silicon-rich amorphous SiN:H network in which H makes up 13% of the atoms (Si52N56H16 cell), reaction Si-N + HBr → Si-Br + H-N of one molecule with one Si-N bond, transition state, 1.75 Å bond chosen as representative, attacked site SiH_1N_3, leaving N bound to 3 Si at 108° and 133° to the reacting bond by r2SCAN+rVV10 (remark: the glass is a bond-switching model; the highest of 2 saddles) => imaginary wavenumber with the rest of the glass held still 1003 cm-1, distance from the attacked Si to the leaving N 1.82 Å, distance from the attacked Si to the molecule's Br 3.16 Å, distance from the molecule's Br to the transferred H 1.70 Å, distance from the leaving N to the transferred H 1.43 Å
SrTiO3 glass, reaction Ti-O + NH3 → Ti-NH2 + H-O of one molecule with one Ti-O bond, at one 1.77 Å bond picked for a low transition state, with the attacked Ti bonded to 5 O, and the leaving O to 1 Ti and 3 Sr at angles of 91°, 100° and 147° to the bond, at the transition state by r2SCAN+rVV10 (remark: a learned potential made the glass; other bonds change too; the attacked bond doesn't fully break) => imaginary wavenumber with the rest of the glass held still 884 cm-1, distance from the attacked Ti to the leaving O 1.99 Å, distance from the attacked Ti to the molecule's N 2.48 Å, distance from the molecule's N to the transferred H 1.27 Å, distance from the leaving O to the transferred H 1.26 Å
densified SiO2 glass, reaction Si-O + NH3 → Si-NH2 + H-O of one molecule with one Si-O bond, transition structure for scission of a representative 1.61 Å bond in a 148° Si–O–Si bridge, target Si bound to 4 O, departing O to 2 Si by r2SCAN+rVV10 (remark: the glass is a bond-switching model; a higher saddle may lie on the way) => imaginary wavenumber with the rest of the glass held still 132 cm-1, distance from the attacked Si to the leaving O 2.22 Å, distance from the attacked Si to the molecule's N 1.81 Å, distance from the molecule's N to the transferred H 1.51 Å, distance from the leaving O to the transferred H 1.05 Å
amorphous Si4O5N2, reaction Si-O + H2 → Si-H + H-O of one molecule with one Si-O bond, at one 1.65 Å bond picked as typical, with the attacked Si bonded to 2 O and 2 N, and the leaving O to 2 Si at an angle of 139° to the bond, at the transition state by r2SCAN+rVV10 (remark: a learned potential made the glass; the highest of 2 saddles) => imaginary wavenumber with the rest of the glass held still 488 cm-1, distance from the attacked Si to the leaving O 1.89 Å, distance from the attacked Si to the molecule's attacking H 1.66 Å, distance from the molecule's attacking H to the transferred H 1.26 Å, distance from the leaving O to the transferred H 1.07 Å
borophosphosilicate glass with a 3:2:14 molar ratio of boron to phosphorus to silicon (model composition Si28B6P4O75), reaction B-O + HBr → B-Br + H-O of one molecule with one B-O bond, at the top of the reaction barrier for one typical bond of 1.38 Å, first shell of 3 O around the attacked B and 1 B + 1 P around the departing O, whose bond angle is 142° by r2SCAN+rVV10 (remark: the glass is a bond-switching model; a higher saddle may lie on the way) => imaginary wavenumber with the rest of the glass held still 181 cm-1, distance from the attacked B to the leaving O 1.56 Å, distance from the attacked B to the molecule's Br 2.50 Å, distance from the molecule's Br to the transferred H 1.96 Å, distance from the leaving O to the transferred H 1.06 Å
a-SiC:H with 42 at.% H (modeled as Si40C44H60), reaction Si-CH3 + CH3OH → Si-OCH3 + CH4 of one molecule with one Si-CH3 bond, one representative 1.89 Å bond, the attacked silicon having 4 C neighbours and the leaving C having 3 H and 1 Si neighbours at 111°, 111° and 112° from the bond, at the transition state by r2SCAN+rVV10 (remark: the glass is a bond-switching model) => imaginary wavenumber with the rest of the glass held still 913 cm-1, distance from the attacked Si to the leaving C 2.48 Å, distance from the attacked Si to the molecule's O 2.01 Å, distance from the molecule's O to the transferred H 1.13 Å, distance from the leaving C to the transferred H 1.43 Å